First-principles data

formula & space group & theory & remark & structural energy difference relative to the R3̄ form [meV atom⁻¹] \\
\hline
C & P4₃2₁2 & PBE+D3 & - & 68.60 \\
FOV & P2₁/c & MACE-MPA-0 (machine-learned potential) & - & -39.82 \\
LiNbO3 & C2/m & SevenNet-l3i5+D3(BJ) (machine-learned potential) & - & 43.72 \\
KSbO3 & Fd-3m & GGA-PBEsol & - & 26.04 \\
MgRuO3 & C2/c & GGA-PBEsol & doubtful: it includes the strain energy of another functional's geometry & 54.49 \\
S & P3₂21 & r2SCAN+D3(BJ) & - & -18.84 \\
Ba₂LaO₆Sb & Fm3̄m & r2SCAN meta-GGA & - & 9.46 \\
cubic CdO₃Ti & - & DFT-LDA & doubtful: it includes the strain energy of another functional's geometry & 203.9 \\
diamond cubic Si & - & WC & - & -119.5 \\